[DD-r2SCANH] HfTi2SiO8 in Cmm2, V substituting for Ti (site 2 of 2), 1 in 4: computed maximum gap around the Fermi energy = 2.930 eV, computed highest occupied to lowest unoccupied eigenvalue gap = 2.930 eV, total magnetization of the cell = 1 μ_B, max. atomic spin moment m_s = 0.976 μ_B
[GGA-PBEsol] Ti5Al11 in P4mm, neutral Ti on the Al site (site 1 of 7), 32-atom cell, Ti-rich: formation enthalpy = -0.2 eV
[vdW-DF2] Fe8Pt (100) in I4/mmm, 17.1 Å film: computed energy band gap = 0.0 eV
[LAK] Ge3Si3N8 in P3, neutral N vacancy (site 6 of 8), 28-atom cell: total magnetization of the cell = 1 μ_B, max. atomic spin moment m_s = 0.119 μ_B
[PET-OMAD-S (machine-learned potential)] MgLaPt4Al2 (11-20) in R-3m, 6.4 Å film: surface energy per unit area = 1.3 J m-2
[SevenNet-0 (machine-learned potential)] Cd2Zn5HgS2Te6 in Amm2: formation enthalpy = -0.5 eV atom⁻¹
[GGA-PBEsol] Na3HgF6 in R3 (remark: doubtful: the average over energy may be far from the value at the Fermi level itself, and can even change the other way): N(E) within ~0.4 eV of E_F = 0.549 states/eV per atom
[r2SCAN+D3(BJ)] W6PCl17 in Imm2, neutral Cl interstitial, 24-atom cell: total magnetization of the cell = 1 μ_B, max. atomic spin moment m_s = 0.778 μ_B
[HSE] Sc3Pt2, (10-10) slab, about 12 Å thick: electron work function = 3.8 eV
[r²SCAN] ScTiNi4Al2 in P4/mmm, Zr-for-Ti substitution, 1 in 4: N(E) within ~0.4 eV of E_F = 0.645 states/eV per atom
[PET-MAD-S 1.6 (machine-learned potential)] CsPbI2Cl in Pmn21: S-wave velocity of the polycrystalline material = 1.196 km s⁻¹, Θ_D (elastic) = 114.3 K
[GGA-PBEsol] Fe7Ni3, (100) slab, about 13 Å thick ({110} on the underlying cubic axes), with Ru for the outermost Fe: magnetic moment per atom = 1.6 μB/atom
[HSEsol] Rb2MgCl2Br2 (100) in I4/mmm, 5.0 Å film: valence band maximum below the vacuum level = 6.8 eV
[BEEF-vdW] TlAsTe2 in R3m, (11-20) surface, 4.2 Å film: valence band maximum below the vacuum level = 5.1 eV
[r²SCAN] Ca4Mg6ZnIn3 in P1: computed energy band gap = 0.0 eV
[GAM] Hf3VTe8 in R-3m, nanosheet, 1 layer (remark: doubtful): max. atomic spin moment m_s = 1.939 μ_B